Calculated properties

| Formula | Symmetry | Method | Result |
|---|---|---|---|
| In3Cu2PdLa3 | P-62m, hexagonal | DFT-r2SCAN | nearest-neighbour bond length d(Pd–In) 2.83 angstrom; nearest-neighbour bond length d(Cu–In) 2.95 angstrom; nearest-neighbour bond length d(La–Cu) 3.12 angstrom |
| GaInZnTe2Se2 | P1, triclinic | r2SCAN+rVV10 | ⟨q_Bader⟩(Zn) 0.69 e; ⟨q_Bader⟩(In) 0.97 e; ⟨q_Bader⟩(Ga) 0.89 e; ⟨q_Bader⟩(Te) -0.51 e; ⟨q_Bader⟩(Se) -0.76 e |
| CoCuNaO4 | P2/m, monoclinic | DFT-HSE06 | calculated minimum direct energy gap 0.63 eV |
| Mo3Se2S4 | P3m1, trigonal | r2SCAN+rVV10 | electron effective mass in the ab plane 0.44 m_0 |
| AlRh2Y2 | C2/c, monoclinic | DFT-r2SCAN | ⟨q_Bader⟩(Y) 1.63 e; ⟨q_Bader⟩(Rh) -2.16 e; ⟨q_Bader⟩(Al) 1.08 e |
| Cu2CaAs2 | P4/nmm, tetragonal | DFT-r2SCAN | formation energy per atom -0.58 eV/atom |
| GaAgSeS | I212121, orthorhombic | DFT-r2SCAN | band center ε_4p − E_VBM of occupied Se states -2.73 eV; S 3p PDOS per atom integrated over occupied states 4.7; band center ε_3p − E_VBM of occupied S states -3.20 eV |
| CmBr2F | R3m, rhombohedral | r2SCAN+rVV10 | absolute local spin moment on curium including SOC 6.28 μ_B; spin contribution to the total magnetic moment with SOC 6.84 μB per formula unit |
| Mg(NO3)2 | Pa-3 | r2SCAN with spin–orbit coupling | spin splitting of the valence band 0.00 meV; linear-in-k valence-band spin-splitting parameter 0.00 eV Å; conduction band spin-splitting energy 0.00 meV; coefficient α of the linear-in-k spin splitting in the conduction band 0.00 eV Å |
| BiPd6Se2 | I4mm, tetragonal | DFT-r2SCAN | interband contribution to ε_2 at 0.5 eV 62; interband contribution to ε_2 at 0.75 eV 42; interband contribution to ε_2 at 1 eV 36; interband contribution to ε_2 at 1.25 eV 29; interband contribution to ε_2 at 1.5 eV 27; interband contribution to ε_2 at 2 eV 20 |
| Ga3AuPt4La2 | P-4m2, tetragonal | DFT-r2SCAN | formation energy per atom -0.99 eV/atom |
| NbTa2Sb | P42/mmc, tetragonal | DFT-r2SCAN | ⟨q_Bader⟩(Ta) 0.32 e; ⟨q_Bader⟩(Nb) 0.45 e; ⟨q_Bader⟩(Sb) -1.09 e |